crystal; symmetry; system; expt.; method; remark; result
TaNbO5; Pm, #6; V_Ta^{×}, 28-atom cell, from the pure elements; -; WC; doubtful: it includes the strain energy of another functional's geometry; ΔEf 17.04 eV
InAlSb2; Pmn21, #31; -; -; PET-OMAD-S (machine-learned potential); -; mean atomic volume 31.7 A^3/atom
Na3Cl2Br(11-20) slab; P-6m2, #187; 4.0 Å film; -; DFT-HSE06; -; calculated energy gap 5.96 eV
ZrSnS3Se; P3m1, #156; V_Se^{×}, 24-atom cell; -; optB86b-vdW; -; "calculated widest band gap in the vicinity of the Fermi level 0.285 eV; calculated energy of the lowest unoccupied state relative to the highest occupied state 0.285 eV"
WC-type WN; -; -; a = 2.893, c = 2.826 Å (delta, hexagonal); DFT-r2SCAN; -; "unit-cell parameter a 2.861 Å; lattice constant c 2.893 Å"
SnGeSiN4; Pm, #6; Si_Ge^{×} (site 2 of 2), 28-atom cell, from the pure elements; -; PET-MAD-S 1.6 (machine-learned potential); -; ΔEf -2.47 eV
In2GaN3; P3m1, #156; -; -; DFT-PBE; -; "unit-cell parameter a 3.461 Å; lattice constant c 16.94 Å"
Zr2Ti3N5; C2/m; -; -; DFT-r2SCAN; -; "unit-cell parameter a 10.31 Å; cell length b 3.101 Å; lattice constant c 7.621 Å"
Fe3Si; Fm-3m; Ge substituting for Si, 1 in 8; -; DFT-PBEsol; -; "density of states N(E) averaged over approximately EF ± 0.4 eV 0.832 states/eV per atom; spin polarization near EF 10.94 %; net magnetic moment of the simulation cell (spin only) 38.91 μB; largest atomic spin magnetic moment 2.479 μB"
LaRhGe3(100) slab; I4mm, #107; 6.6 Å film; -; DFT-PBEsol; -; density of states N(E) averaged over approximately EF ± 0.2 eV 0.370 states/eV per atom
CdFeBr4; C2/m; sheet, 1 layer; -; r2SCAN+rVV10; -; net magnetic moment μ 0.67 μ_B/atom
Mo2CoNi; Pmmm; (110) surface, 6.5 Å film; -; DFT-PBEsol; -; work function 5.05 eV
MoSiC2; P3m1; neutral Mo vacancy (site 2 of 2), 32-atom cell, from the pure elements; -; DFT (LDA); doubtful: it includes the strain energy of another functional's geometry; ΔEf 3.98 eV
SiGe; Cm, #8; Ga_Si (site 4 of 5), 1 in 15; -; PW91; doubtful: it includes the strain energy of another functional's geometry; substitution energy E_sub 0.22 eV
θ-TaN(11-20) slab; -; 13.2 Å film; -; DFT-PBEsol; -; density of states N(E) averaged over approximately EF ± 0.2 eV 0.370 states/eV per atom
Al2InGa9Se12; P31m; -; -; DFT (LDA); -; hole effective mass (harmonic mean over directions) 0.214 m₀
RbMo3Te3(0001) slab; P63/m, #176; 9.1 Å film; -; DFT-PBEsol; -; "mean nearest-neighbour distance 2.793 Å; separation of the film's two opposite outermost atomic planes 7.068 Å; closest atom–atom distance 2.419 Å"
NaTiO2; R3m, #160; Co_Ti, 1 in 7; -; DFT (LDA); doubtful: the run may have ended in a false, metastable or unconverged electronic or spin state; "density of states N(E) averaged over approximately EF ± 0.4 eV 0.600 states/eV per atom; net magnetic moment of the simulation cell (spin only) 0.000 μB; largest atomic spin magnetic moment 0.000 μB"
beta-Mn2V2O7; -; Cu_Mn, 1 in 6; -; DFT-PBE; -; "net magnetic moment of the simulation cell (spin only) 24 μB; largest atomic spin magnetic moment 4.227 μB"
CdZnCl4; P2/m; sheet, 2 layers; -; PBE0@PBE; -; ionization potential (IP) 9.21 eV
Si5C; I-4m2, #119; -; -; DFT-r2SCAN; -; "unit-cell parameter a 3.579 Å; lattice constant c 15.42 Å"
TaFe; Pm-3m, #221; -; -; DFT (LDA); -; "density of states N(E) averaged over approximately EF ± 0.4 eV 0.792 states/eV per atom; spin polarization near EF 54.36 %; largest atomic spin magnetic moment 1.142 μB"
Na3HF2; C2/m; (001) surface, 12.7 Å film; -; DFT-PBE; -; ionization potential (IP) 4.65 eV
NaSb(001) slab; P21/c, #14; 16.7 Å film; bulk NaSb (P21/c): band gap 0.82 eV; HSE06@PBE; -; calculated smallest direct gap 1.214 eV
MgZnSn2O6; R3, #146; V_Sn^{×} (site 1 of 2), 40-atom cell; -; DFT-HSE06; -; "calculated widest band gap in the vicinity of the Fermi level 1.780 eV; calculated energy of the lowest unoccupied state relative to the highest occupied state 0.000 eV; net magnetic moment of the simulation cell (spin only) 4 μB; largest atomic spin magnetic moment 0.644 μB"
GaAlBAs3; C2221; Hg substituting for B, 1 in 4; -; revPBE; doubtful: it includes the strain energy of another functional's geometry; substitution energy E_sub 0.18 eV
Ta; Im-3m; (111) surface, 10.4 Å film; Ta (Im-3m): mean surface energy 2.5 J/m² (solid at melting point); PET-OMAD-S (machine-learned potential); -; surface formation energy 2.85 J/m2
LuInScAlO6; R3, #146; -; -; DFT-PBEsol; -; "one-third of the trace of the high-frequency dielectric tensor 4.384; n_avg (long-wavelength limit, mean over directions) 2.094; birefringence Δn (ne − no) -0.068"
α-cristobalite SiO2(100) slab; -; 7.4 Å film; SiO2 (amorphous): ionisation energy 9.4 eV; MS2; -; ionization potential (IP) 8.09 eV
SiC; Pmm2, #25; N_C (next to 4 C), under +2.4% of biaxial strain in the (010) plane, 1 in 16; -; TPSS; doubtful: it includes the strain energy of another functional's geometry; substitution energy E_sub 1.85 eV
Mg2CdZnS2O2; Pm, #6; -; -; MACE-MPA-0 (machine-learned potential); -; mean atomic volume 17.7 A^3/atom
Sr2HfTiO6(100) slab; I4/m, #87; 11.3 Å film; -; DFT-PBE; -; conduction band minimum below the vacuum level 3.08 eV